Q: What does r2SCAN meta-GGA give for YGe2 (I4_1/amd, No. 141)?
A: The near-Fermi-level density of states (DOS, window half-width ≈ 0.4 eV) is 0.340 states/eV per atom.

Q: What does GAM give for SrCaPd2Ga (P2) (2 + 2 superlattice)?
A: The near-Fermi-level density of states (DOS, window half-width ≈ 0.4 eV) is 0.496 states/eV per atom.

Task: estimate the DFT-LDA result for GdInAl2 (P4/mmm, No. 123).
Answer: near-Fermi-level density of states (DOS, window half-width ≈ 0.4 eV) 0.528 states/eV per atom, spin polarization near E_F -35.74 % and max. atomic spin moment m_s 6.933 μB

Q: What does SCAN+rVV10 give for V4InGaC2 (P-6m2) (3 + 3 superlattice)?
A: The near-Fermi-level density of states (DOS, window half-width ≈ 0.4 eV) is 0.609 states/eV per atom.

Q: What does vdW-DF3-opt1 give for HfGe (Pnma, No. 62)?
A: The near-Fermi-level density of states (DOS, window half-width ≈ 0.4 eV) is 0.298 states/eV per atom.

Task: estimate the HSE06 hybrid DFT result for ordered Sn0.5Ge0.5SiC (Pmm2, No. 25) ((2,2) superlattice).
Answer: near-Fermi-level density of states (DOS, window half-width ≈ 0.4 eV) 0.119 states/eV per atom

Task: estimate the DFT (PBEsol) result for Sc3GeS2 (Immm).
Answer: near-Fermi-level density of states (DOS, window half-width ≈ 0.4 eV) 0.328 states/eV per atom

Q: What does PBEsol+D3(BJ) give for KGaOS (Pmm2, No. 25)?
A: The near-Fermi-level density of states (DOS, window half-width ≈ 0.4 eV) is 0.084 states/eV per atom.

Q: What does r2SCAN meta-GGA give for Ru2CuAl2 (I4mm)?
A: The near-Fermi-level density of states (DOS, window half-width ≈ 0.4 eV) is 0.837 states/eV per atom.

Task: estimate the DFT (PBEsol) result for CaRu2SiGe (I4mm).
Answer: near-Fermi-level density of states (DOS, window half-width ≈ 0.4 eV) 0.471 states/eV per atom

Task: estimate the v2-sregTM result for TiRh2Si (I4/mmm).
Answer: near-Fermi-level density of states (DOS, window half-width ≈ 0.4 eV) 0.510 states/eV per atom

Q: What does rVV10 give for ordered Ta0.5Nb0.5SeS (Pm, No. 6) ((2,2) superlattice)?
A: The near-Fermi-level density of states (DOS, window half-width ≈ 0.4 eV) is 0.525 states/eV per atom.

Q: What does DFT-LDA give for HfNi4Hg (F-43m, No. 216)?
A: The near-Fermi-level density of states (DOS, window half-width ≈ 0.4 eV) is 0.720 states/eV per atom.

Q: What does HSE06 hybrid DFT give for PdAg2Se (Cmcm, No. 63)?
A: The near-Fermi-level density of states (DOS, window half-width ≈ 0.4 eV) is 0.099 states/eV per atom.

Task: estimate the MS-PBEl result for MnRuP4 (P2/m, No. 10).
Answer: near-Fermi-level density of states (DOS, window half-width ≈ 0.4 eV) 0.265 states/eV per atom, spin polarization near E_F -89.38 % and max. atomic spin moment m_s 1.133 μB

Task: estimate the DFT (PBEsol) result for SmInTeSe (R3m, No. 160) ((1,1) superlattice).
Answer: near-Fermi-level density of states (DOS, window half-width ≈ 0.4 eV) 2.244 states/eV per atom, spin polarization near E_F 81.35 % and max. atomic spin moment m_s 5.359 μB

Task: estimate the DFT (PBEsol) result for ordered LaZr0.5Ti0.5Si0.5Ge0.5 (P222, No. 16) ((2,2) superlattice).
Answer: near-Fermi-level density of states (DOS, window half-width ≈ 0.4 eV) 1.203 states/eV per atom

Task: estimate the AM05 result for PtAu3 (R-3m, No. 166).
Answer: near-Fermi-level density of states (DOS, window half-width ≈ 0.4 eV) 0.402 states/eV per atom

Task: estimate the DFT (PBEsol) result for Pd3CuAgSb (Pmmm) (1 + 1 superlattice).
Answer: near-Fermi-level density of states (DOS, window half-width ≈ 0.4 eV) 0.385 states/eV per atom, polycrystalline shear modulus in the Voigt-Reuss-Hill approximation 49.30 GPa, E_VRH 134.1 GPa, ν (Hill average) 0.360, longitudinal sound velocity v_l (polycrystalline) 4.523 km s⁻¹ and v_t (polycrystal) 2.114 km s⁻¹

Task: estimate the DFT (PBEsol) result for Ru2BC (P-6m2, No. 187) ((1,1) superlattice).
Answer: near-Fermi-level density of states (DOS, window half-width ≈ 0.4 eV) 0.358 states/eV per atom, polycrystalline shear modulus in the Voigt-Reuss-Hill approximation 155.7 GPa, E_VRH 407.6 GPa, elastic stiffness constant C11 530.7 GPa, elastic stiffness constant C12 285.3 GPa and elastic stiffness constant C13 185.8 GPa

Q: What does SCAN give for Y2PdAg (Fm-3m)?
A: The near-Fermi-level density of states (DOS, window half-width ≈ 0.4 eV) is 0.627 states/eV per atom.

Q: What does DFT-LDA give for Cu3Ni3Li2 (R-3m, No. 166) ((1,1) superlattice)?
A: The near-Fermi-level density of states (DOS, window half-width ≈ 0.4 eV) is 0.827 states/eV per atom.

Q: What does HSE06 hybrid DFT give for CaGeN (P4/nmm, No. 129)?
A: The near-Fermi-level density of states (DOS, window half-width ≈ 0.4 eV) is 0.139 states/eV per atom, the polycrystalline shear modulus in the Voigt-Reuss-Hill approximation is 56.47 GPa, the E_VRH is 139.9 GPa, the elastic stiffness constant C11 is 128.7 GPa, the elastic stiffness constant C12 is 65.53 GPa and the elastic stiffness constant C13 is 38.55 GPa.

Task: estimate the BLYP result for HfTiNb4 (C2/m) (2 + 2 superlattice).
Answer: near-Fermi-level density of states (DOS, window half-width ≈ 0.4 eV) 1.446 states/eV per atom

Task: estimate the MS2 result for TaWN (P4/nmm, No. 129).
Answer: near-Fermi-level density of states (DOS, window half-width ≈ 0.4 eV) 0.263 states/eV per atom

Task: estimate the DFT-LDA result for Hf4AgHgN2 (P-6m2, No. 187) ((1,1) superlattice).
Answer: near-Fermi-level density of states (DOS, window half-width ≈ 0.4 eV) 0.445 states/eV per atom

Task: estimate the DFT-LDA result for CoNiFeCu (Pmn2_1, No. 31) ((2,2) superlattice).
Answer: near-Fermi-level density of states (DOS, window half-width ≈ 0.4 eV) 0.999 states/eV per atom, spin polarization near E_F -47.12 % and max. atomic spin moment m_s 2.438 μB

Q: What does DFT-LDA give for InSnCu2 (P-6m2, No. 187) ((1,1) superlattice)?
A: The near-Fermi-level density of states (DOS, window half-width ≈ 0.4 eV) is 0.344 states/eV per atom.

Q: What does WC give for orthorhombic TiPd martensite?
A: The near-Fermi-level density of states (DOS, window half-width ≈ 0.4 eV) is 1.180 states/eV per atom.

Task: estimate the SG4 result for ScInTe2 (R3m, No. 160).
Answer: near-Fermi-level density of states (DOS, window half-width ≈ 0.4 eV) 0.247 states/eV per atom

Q: What does DFT (PBEsol) give for Cr3Mo3Si2 (R32, No. 155) ((1,1) superlattice)?
A: The near-Fermi-level density of states (DOS, window half-width ≈ 0.4 eV) is 0.635 states/eV per atom.

Task: estimate the r2SCAN meta-GGA result for ordered AgCdIn0.5Ga0.5 (Pm, No. 6).
Answer: near-Fermi-level density of states (DOS, window half-width ≈ 0.4 eV) 0.298 states/eV per atom